Simulation summary

AlBa4LiMo2O12 (Fd-3m) by hybrid DFT (HSE06) => calculated band gap 3.34 eV
B3Nb2S (P-3m1) by DFT (r2SCAN) => density 5.85 g/cm³, energy above competing phases 16 meV/atom, cohesive energy 6.62 eV/atom, states at Fermi level 0.30 per eV per atom
PdP (Pnma), no spin by r2SCAN+rVV10 => volume 14.5 Å³ per atom
Cu3FeLa4O12 (R-3) by r2SCAN+U => shear modulus 71 GPa, Young's modulus 187 GPa
BCuS2 (Pmc2_1) by DFT (r2SCAN) => energy above competing phases 44 meV/atom
AgBa2C (Cmce) by DFT (r2SCAN) => net moment 0.00 μB per atom
CuPSn (Cmcm) by r2SCAN+rVV10 => energy of formation 0.07 eV per atom
PdSb3V5 (P6_3/mcm) by DFT (r2SCAN) (remark: the magnetic order is undecided) => net moment 0.51 μB per atom
AsLi5O (P2_1/m) by an optimally tuned hybrid (PBE-based, with a spin-orbit correction) => calculated excess of the least direct gap over the band gap, by the optimally tuned hybrid 0.00 eV
BeF6Mn (Cc) by DFT (r2SCAN) => mean voltage with Li down to 1.5 V 3.16 V, capacity for Li down to 1.5 V 602 mAh/g, change of volume with Li down to 1.5 V 36 %
Cd2MgSe2Te (I-4m2) by r2SCAN+rVV10 => volume 29.5 Å³ per atom
AuFePd2(213) surface (I4/mmm) by DFT (r2SCAN) => surface energy 1.61 J/m²
BNiO4Si (I-4), double counting: following, bands: r2scan, kelvin: 600 by r2SCAN+DMFT at 600 K, paramagnetic => gap of the paramagnet by DMFT 4.7 eV, paramagnet's largest lasting local moment along one axis by DMFT 0.97 μB, largest instantaneous local moment along one axis by DMFT 1.02 μB
F5FeMn (C2/c) by LDA+U => twist of the spin spiral, by the generalised Bloch theorem 297 ° per nm
TiGeO3 (R-3) by r2SCAN+U+rVV10 => energy of formation -2.45 eV per atom
CuFeGa(11-20) surface (P6_3/mmc) by DFT (r2SCAN) => surface energy 1.52 J/m²